Simulation summary

Crystal; Case; Method; Remark; Energy of the molecule beside the bond before it reacts (relative to the free gas and the empty glass) [eV]
amorphous SrTiO3; reaction Sr-O + NH3 → Sr-NH2 + H-O of one molecule with one Sr-O bond, at one 2.5 Å bond picked as typical, with the attacked Sr bonded to 8 O, and the leaving O to 1 Ti and 4 Sr at angles of 87°, 95°, 104° and 105° to the bond; r2SCAN+rVV10; "not checked against measurements; a learned potential made the glass; other bonds change too; the search is unsure in glasses with a metal"; 0.36
glassy Zn2SiO4; reaction Si-O + H2 → Si-H + H-O of one molecule with one Si-O bond, attack at Si with 4 O nearest neighbors, breaking a typical 1.6 Å bond to O, which has 1 Si and 2 Zn neighbors and bond angles of 96° and 149° with that bond; PBE0-D3(BJ) on r2SCAN+rVV10 geometries; "not checked against measurements; a learned potential made the glass; the search is unsure in glasses with a metal"; 0.08
hydrogenated amorphous SiC with 42 atomic percent hydrogen (simulated as Si40C44H60); reaction Si-CH3 + H2S → Si-SH + CH4 of one molecule with one Si-CH3 bond, at a representative 1.88 Å Si–C bond, with the attacked Si coordinated by 4 C, and the leaving C by 3 H and 1 Si at 106°, 108° and 120° to that bond; r2SCAN+rVV10; "not checked against measurements; the glass is a bond-switching model"; 0.45
amorphous organosilicate dielectric (SiCOH) with a CH2 bridge fraction of 0.25 (model composition Si32C16O48H32); reaction Si-C + H2S → Si-SH + H-C of one molecule with one Si-C bond, one bond chosen for a low TS, 1.85 Å long, coordination 2 O + 2 C at the attacked Si and 2 H + 2 Si at the leaving C, angles to the bond at that C 106°, 111°, 114°; rev-vdW-DF2 on r2SCAN+rVV10 geometries; "not checked against measurements; the glass is a bond-switching model"; -0.58